First-principles data

[DFT-LDA] B2 RuAl (Pm-3m), Be substituting for Ru, 1 in 16: electronic density of states near the Fermi level (within about 0.4 eV) = 0.701 states/eV per atom